DFT results

orthorhombic HfSiGe₂ (space group Amm2)
functional: PET-OMat-S (machine-learned potential)
remark: without LO-TO splitting
top zone-centre optical mode: 349 1/cm

CaIn2Bi (space group P4/mmm)
functional: HSE
atomic volume: 28.3 A^3/atom

Al2InGaSe2S2 (space group P1)
functional: PET-OMat-S+D3(BJ) (machine-learned potential)
remark: doubtful: it relaxed to a cell whose proportions differ from the given one's by over 8%
atomic volume: 24.0 A^3/atom

orthorhombic Ge₃Se₂S (space group Amm2), -0.8% biaxial strain in the (001) plane
functional: r²SCAN-L
calculated band gap E_g: 0.00 eV

triclinic C₁₆H₄F₆P₂S₂ (space group P-1)
functional: HSE06+D3(BJ)
calculated lowest direct bandgap: 2.384 eV

SnGe5 (space group Cm), at 1.5 GPa
functional: DFT-LDA
atomic volume: 23.1 A^3/atom

orthorhombic Ag₃Cu₃Pt (space group Cmcm), +1% biaxial strain in the (100) plane
functional: PET-OMat-S (machine-learned potential)
energy relative to the unstrained structure: 1.111 meV per atom
mean in-plane stress σ_∥ (positive = tensile): 1.184 GPa

tetragonal Fe₆InSb (space group P4/mmm), +1.2% biaxial strain in the (001) plane
functional: HSE
net spin moment: 2.20 μB/atom

orthorhombic ordered Ba₀.₅Sr₀.₅Al₂Se₂Te₂ (space group C222)
functional: HSE
calculated lowest direct bandgap: 3.393 eV
50th-percentile optical transition energy: 6.127 eV

monoclinic Fe₄Pt₃Co (space group C2/m)
functional: GGA-PBEsol
density of states N(E) averaged over approximately E_F ± 0.2 eV: 0.855 states/eV per atom
spin polarization near the Fermi level: -38.72 %
largest on-site spin moment: 2.845 Bohr magnetons

Ti5NbC2 (space group Pm)
functional: GFN1-xTB (tight binding)
remark: doubtful
atomic volume: 13.2 A^3/atom

rhombohedral Sr₂CoAl (space group R3m), on the lattice of Sr2PdAl
functional: PET-OMat-S (machine-learned potential)
elastic stiffness coefficient c44: 1.22 GPa
Poisson's ratio from the Hill-averaged bulk and shear moduli: 0.235
polycrystalline longitudinal elastic wave velocity v_l: 1.998 km s⁻¹
polycrystalline shear wave velocity: 1.177 km s⁻¹
θ_D^el: 118.9 K

PtPd2Cu9 (space group P4/mmm), -3% uniaxial strain along [100], other dimensions held
functional: r²SCAN
average distance from each atom to its closest neighbor: 2.562 Å
min. Pd–1NN distance: 2.561 Å
maximum first-shell Pd–neighbour separation r_max: 2.602 Å

monoclinic C₃H₆CrN₂O₆ (space group P2₁/m), -2.25% biaxial strain in the (001) plane, other dimensions held
functional: PBEsol0
calculated band gap E_g: 3.58 eV

monoclinic ordered Mg₀.₈Zn₀.₂Se₀.₂Te₀.₈ (space group Cm)
functional: PET-MAD-S 1.6 (machine-learned potential)
VRH shear modulus G: 15.59 GPa
Young's modulus E in the Hill approximation: 41.34 GPa
Poisson's ratio from the Hill-averaged bulk and shear moduli: 0.326
polycrystalline longitudinal elastic wave velocity v_l: 3.876 km s⁻¹
polycrystalline shear wave velocity: 1.969 km s⁻¹
θ_D^el: 209.0 K

orthorhombic TiGa₂ (space group Cmmm), -2.4% uniaxial strain along [010]
functional: r²SCAN-L
density of states N(E) averaged over approximately E_F ± 0.2 eV: 0.375 states/eV per atom